DFT results

HSE06 hybrid DFT gives a substitutional Sr impurity at the La site (Sr_La) in hexagonal lanthanum oxide (each chemical potential set to the energy per atom of the pure element) (remark: a hybrid suits this metal reservoir poorly; not checked against measurements) a defect formation energy of the +2 charge state for EF at the valence band edge of 2.52 eV.

RPBE gives an O vacancy in the interfacial region of orthorhombic HfO₂(100) on amorphous SiO₂ (5.0 Å into the amorphous SiO2 from interface 1, total charge 0, reaction: Si-Si + H2O → Si-OH + H-Si) (remark: one path at one site in one model; may include a change elsewhere in the stack; the products have a lower arrangement; the start differs between HSE06 and r2SCAN; not checked against measurements) a ΔE_rxn of -1.01 eV.

DFT (PBEsol) predicts that the band of the up-and-down vibration of H bonded to three Ru (one mode per cell) at the reacting site after the step Pt(MeCp)Me3 → C9H15Pt* + H* (Pt(MeCp)Me3 dissociates at a C-H bond of the ring's methyl) on Ru(0001) with 0.25 ML of O in hcp hollows, (2×2) (A_cell = 1.0 nm²) (remark: such values missed their lab check in r2SCAN+rVV10; the product may have lower forms) has a harmonic normal-mode frequency of 1197 1/cm.

HSE06 ΔSCF on r2SCAN+rVV10 geometries gives a C atom (bonded to O and 2 C; one of 2 alike) of intact adsorbed acetylacetone (enol) on fluorinated wurtzite ZnO(10-10) with 11.9 F per nm² (θ = 0.75 nm⁻²) (remark: its lab check passed, but had no case like this; the surface is metastable, as it has a lower form; at best metastable, as a reacted form is lower; a bond of the surface opens; less sure, as electrons probably drifted into a level that the hole pulls down) a C 1s binding energy (referenced to the vacuum level of the adsorbate-free surface, calibrated to one measured line) of 294.27 eV.

HSE06 on r2SCAN geometries gives an O atom (bonded to 4 In; 3.87 Å from the defect) at an O vacancy (charge 0; the missing O was bonded to 2 In, 1 Ga and 1 Zn; nearest metals Zn at 1.4 Å, In at 1.8 Å, In at 2.3 Å, Ga at 2.7 Å and Ga at 3.8 Å) in amorphous In-Ga-Zn oxide (In:Ga:Zn = 2:3:1) (remark: such values missed their lab check; a learned potential made the glass; the sign means little, as η is near 1) an oxygen-17 quadrupolar coupling C_Q of 2.89 MHz.

rev-vdW-DF2//r2SCAN+rVV10 predicts that the removal of one surface atom as CuCl(g) on HCl/Cu₂O(111) (2.4 molecules nm⁻² adsorbed on the clean surface) (A = 1.24 nm² per surface cell) (remark: not checked against measurements; a rebuilt layer, which a real surface needn't reach; an upper bound) has a removal energy of the most easily removed site found, with surface species providing any ligands of 3.11 eV.

rev-vdW-DF2 gives the reaction Sc(Me-amd)Cp2* → Sc(cyclo[CCHCHCHCH])(Me-amd)(Cp)* + H* on Al/Sc-terminated Al3Sc(111) precovered with 2.0 (Cp) per nm² (2.03 nm² cell, Me-amd: N,N'-dimethylacetamidinate) (remark: this method missed its lab check on clean surfaces' barriers; any barrier to entering the layer is left out) a transition-state level on the energy profile, with the gas-phase reactant as zero of 0.22 eV.

HISS predicts that a molecule of O₂ occupying an interstice in an amorphous oxide of In and Zn in the atomic ratio 2:1 (at a void-side site where it stays a triplet O₂ at charge 0, held by an O–Zn bond of 2.45 Å and an O–In bond of 2.59 Å) (remark: a learned potential made the glass; not checked against measurements, and a related check on crystals missed; one site in one model; includes a lasting rearrangement of the glass) has a (2-/-) CTL below the CBM of 0.40 eV.

r2SCAN ΔSCF on r2SCAN+rVV10 geometries predicts that a surface Ti atom (bonded to 8 Si, and to 2 C of the adsorbate; level with the adsorbate-free surface's top heavy atom) beside intact adsorbed C2H2 on bare C54-TiSi2(001) (coverage 0.64 per nm²) (remark: its lab check passed, but had no case like this; the thin slab distorts; the surface is metastable, as it has a lower form; its calibration, in a metal, may not carry over) has a Ti 2p3/2 core-level binding energy relative to EF (calibrated against one experimental peak) of 453.69 eV.

r2SCAN meta-GGA predicts that an O atom (bonded to 1 Ga and 2 Zn; to 1 Ga and 3 Zn without the defect; 1.45 Å from the defect) at interstitial H (charge -1; as a hydroxyl; nearest metals Zn at 2.2 Å, Zn at 2.4 Å, Zn at 2.5 Å, Zn at 2.6 Å and Zn at 2.7 Å) in amorphous Ga-Zn mixed oxide with a molar Ga-to-Zn ratio of 1:2 (remark: such values missed their lab check; a learned potential made the glass; metals trap two of the electrons, and in HSE06 such forms are almost never as stable as charge +1; includes a lasting rearrangement of the glass) has an oxygen-17 quadrupolar coupling C_Q of -3.99 MHz and a ηQ of 0.87.

r2SCAN meta-GGA gives Sb substituting for Si at the coincidence interface of tetragonal MoSi2(110) with TiN(001) (most stable site, one solute atom per 1.06 nm², matched at 6:12 surface cells, rotated by 1.7°, TiN strained by 2.7% and -3.8%) (remark: an idealized interface, with no sites tried inside the TiN) a distance between the antimony solute and its closest molybdenum neighbor of 2.68 Å, a distance between the antimony solute and its closest silicon neighbor of 2.70 Å, a distance between the antimony solute and its closest titanium neighbor of 2.72 Å, a distance between the antimony solute and its closest nitrogen neighbor of 2.82 Å, a Sb solute charge from Bader analysis of -0.19 e and a Voronoi cell volume of the Sb solute of 15.7 Å³.

HSE06 hybrid DFT gives an Ag interstitial (Agᵢ) in zincblende aluminum phosphide (F-43m, no. 216) (remark: a lower state may be missing; this method missed its lab check) a most positive thermodynamically stable charge state of 1 e and a lower limit of the stable charge states of 0.00 e.

PBEsol on HSE06+D3(BJ) geometries gives an O dangling bond (backed by two Al) (charge 0; spin moment 1 μB; 1.7 Å into the amorphous Al2O3 from the interface; nearest its centre are O at 0.0 Å, Al at 1.8 Å and Al at 1.9 Å) in a stack of amorphous Al2O3 on monolayer MoS2 (remark: atoms' shifts narrowly missed their lab check; one small model of the interface) an O 1s ΔBE due to the defect (initial state, single atom, r = 4.0 Å from the defect centre) of 0.06 eV, an Al 2p ΔBE due to the defect (initial state, single atom, r = 4.0 Å from the defect centre) of -0.12 eV, an Al 2p ΔBE due to the defect (initial state, single atom, r = 4.1 Å from the defect centre) of 0.08 eV and an O 1s ΔBE due to the defect (initial state, single atom, r = 4.2 Å from the defect centre) of -0.07 eV.

TASK on r2SCAN geometries predicts that indium-doped GaP (F-43m) with a dopant concentration of 7.7×10²⁰ atoms/cm³ (3.12% of the gallium replaced) (periodic dopants in charge state q = 0, undoped lattice parameters from r2SCAN, w/o SOC) (remark: not checked against measurements) has a VBM shift upon doping, with host-core alignment of 0.020 eV, an unfolded weight at the valence band edge Ev of 99 %, an In character at the top of the valence band of 1.2 %, a CBM energy of the doped crystal relative to the pristine CBM, after alignment at the host cores of 0.006 eV, a fraction of spectral weight preserved at the conduction band edge of 99 % and an In contribution to the conduction band minimum of 1.6 %.

TASK predicts that interstitial H near the interface of Al2O3 on Ge(001) (0.2 Å into the Ge from interface 1, the upper (001) face of Ge against Al2O3, bonded to 1 O at charge +1, bonded to 1 Ge at charge -1) (remark: one site in one model; shallow levels aren't counted; its depth differs with its charge) has a q(EF = E_VBM), Ge of 1 e and a thermodynamically stable charge state for EF at the Ge CBM of -1 e.

HSE06-D3(BJ)//r2SCAN+rVV10 gives the etch step (*Si)2(*SiF)SiF + F2(g) → (*Si)2SiF2 + *SiF2 (F2 breaking the Si-Si dimer bond; doped with As; As in place of a subsurface Si, two bonds from the site) on Si(100)-(2×1), with one F on each dimer atom (1.18 nm² cell) (remark: a state is metallic, and so sensitive to the k-mesh; its electronic state is in doubt; its k-points omit Γ, so the gap may be too wide) a calculated gap between the highest occupied and lowest unoccupied levels of the thin slab before reaction, including surface states of 0.00 eV.